{"compound": "MgZn3Si4As8", "space_group": "P1", "method": "LDA", "hole effective mass m_h* harmonically averaged over directions [m_e]": 0.186}
{"compound": "KCuCdS₂", "space_group": "Cmme, #67", "method": "LDA+U", "hole effective mass m_h* harmonically averaged over directions [m_e]": 0.993, "max. Γ phonon freq. (computed cell) [cm⁻¹]": 415.5}
{"compound": "Al₄PAs₂Sb", "space_group": "R3m, #160", "method": "r2SCAN+D4", "hole effective mass m_h* harmonically averaged over directions [m_e]": 0.285}
{"compound": "Al₂Ga₂As₃Sb", "space_group": "Amm2, #38", "method": "r2SCAN+SOC", "hole effective mass m_h* harmonically averaged over directions [m_e]": 0.160}
{"compound": "Ag3TaS2Te2", "space_group": "C2", "method": "r2SCAN", "hole effective mass m_h* harmonically averaged over directions [m_e]": 0.737, "Voigt–Reuss–Hill shear modulus [GPa]": 9.17, "polycrystalline Young's modulus (Hill) [GPa]": 25.78, "Poisson's ratio (Hill)": 0.406, "longitudinal sound velocity v_l (polycrystalline) [km s⁻¹]": 3.057}
{"compound": "InGaAl2Sb4", "space_group": "P-42m", "method": "PBEsol", "hole effective mass m_h* harmonically averaged over directions [m_e]": 0.089, "Voigt–Reuss–Hill shear modulus [GPa]": 26.94, "polycrystalline Young's modulus (Hill) [GPa]": 68.59, "elastic stiffness c11 [GPa]": 75.85, "elastic stiffness c12 [GPa]": 38.14}
{"compound": "Sn3Ge2S10", "space_group": "P-3m1", "method": "SOGGA", "hole effective mass m_h* harmonically averaged over directions [m_e]": 1.301}
{"compound": "CaZr2TeO8", "space_group": "Cmmm", "method": "PBEsol", "hole effective mass m_h* harmonically averaged over directions [m_e]": 2.237, "Voigt–Reuss–Hill shear modulus [GPa]": 81.40, "polycrystalline Young's modulus (Hill) [GPa]": 211.6, "Poisson's ratio (Hill)": 0.300, "longitudinal sound velocity v_l (polycrystalline) [km s⁻¹]": 7.406}
{"compound": "HgZnS2", "space_group": "Pmn21", "method": "LDA", "hole effective mass m_h* harmonically averaged over directions [m_e]": 0.227, "Voigt–Reuss–Hill shear modulus [GPa]": 22.92, "polycrystalline Young's modulus (Hill) [GPa]": 62.08, "Poisson's ratio (Hill)": 0.354, "longitudinal sound velocity v_l (polycrystalline) [km s⁻¹]": 4.018}
{"compound": "Fr₂NaBiH₂F₄", "space_group": "I4/mmm, #139", "method": "r2SCAN", "hole effective mass m_h* harmonically averaged over directions [m_e]": 1.346}
{"compound": "Cs₃Rb₃H₃Br₂Cl", "space_group": "Cm, #8", "method": "PBEsol", "remark": "doubtful", "hole effective mass m_h* harmonically averaged over directions [m_e]": 5.645}
{"compound": "Ca₂ZnPAs", "space_group": "Cmc2₁, #36", "method": "PBEsol", "hole effective mass m_h* harmonically averaged over directions [m_e]": 0.345, "Voigt–Reuss–Hill shear modulus [GPa]": 35.45, "polycrystalline Young's modulus (Hill) [GPa]": 87.82, "max. Γ phonon freq. (computed cell) [cm⁻¹]": 288.4, "Poisson's ratio (Hill)": 0.239, "longitudinal sound velocity v_l (polycrystalline) [km s⁻¹]": 5.239}